First-principles data

Formula, Symmetry, Functional, Result
ZnGa2Al2, No. 72, r2SCAN, partial DOS of Zn 3d states at EF per eV and Zn atom 0.009; partial DOS of Ga 4s states at EF per eV and Ga atom 0.069; partial DOS of Ga 4p states at EF per eV and Ga atom 0.28; partial DOS of Al 3p states at EF per eV and Al atom 0.23
Ba2MgS3, No. 62, r2SCAN+rVV10, band-gap shift per unit pressure -36.5 meV/GPa; computed band gap volume deformation potential 1.73 eV; computed aV (lowest direct gap) 1.73 eV; bulk modulus −V(∂P/∂V) 47.6 GPa
SrGe, No. 62, r2SCAN, product of resistivity and electron mean free path along the least favourable axis 82.0 ×10⁻¹⁶ Ω m²
KCeTe4, No. 125, r2SCAN+rVV10, computed smallest valence-to-conduction band separation at the same k-point 0.73 eV